First-principles data

We ran r²SCAN on Hf<sub>2</sub>MnCu (space group P4/mmm) and found that its volume per atom is 17.3 A^3/atom.
We ran HSE06 on KFe2Mo2O10H3 (space group C2/m) and found that its magnitude of the largest Fe magnetic moment within atomic spheres is 3.45 μ_B.
We ran r2SCAN+rVV10 on MgSnP (space group C2/m) and found that its shortest Sn–P distance is 2.51 Å and its shortest Mg–P distance is 2.59 Å.
When Rb<sub>2</sub>Li<sub>3</sub>Br<sub>5</sub> (space group C2/m) is calculated with r2SCAN+rVV10 shifted to the HSE06 gap, the n<sub>∞</sub> is 1.70, the clamped-ion dielectric permittivity ε(∞) is 2.87, the n(589 nm) is 1.72, the double refraction at long wavelengths is 0.004, the Δn at 589 nm is 0.005 and the Abbe number V<sub>d</sub> is 39.
We ran r2SCAN with spin–orbit coupling on CsAc(CO<sub>3</sub>)<sub>2</sub> (space group C2/c) and found that its valence-band spin-splitting energy is 0.00 meV, its valence-band spin-splitting strength α<sub>v</sub> is 0.00 eV Å, its energy separation of the spin-split conduction bands is 0.00 meV and its spin-splitting parameter α of the conduction band is 0.00 eV Å.
When Ba<sub>8</sub>Hf<sub>3</sub>Sb<sub>4</sub>O<sub>24</sub> (space group I4/mmm) is calculated with r²SCAN, the calculated energy gap including spin-orbit interaction is 4.16 eV.
We ran r²SCAN on SrLaGa<sub>2</sub> (space group P2<sub>1</sub>/m) and found that its stiffness matrix element C<sub>44</sub> is 34.0 GPa, its stiffness matrix element C<sub>55</sub> is 18.9 GPa, its stiffness matrix element C<sub>66</sub> is 25.1 GPa, its stiffness matrix element C<sub>15</sub> is -5.4 GPa, its stiffness matrix element C<sub>25</sub> is -0.9 GPa and its stiffness matrix element C<sub>35</sub> is 1.8 GPa.
When AgTeAt (space group C2/m) is calculated with r2SCAN+rVV10, the shortest Ag–Te distance is 2.69 Å and the shortest Ag–At distance is 2.92 Å.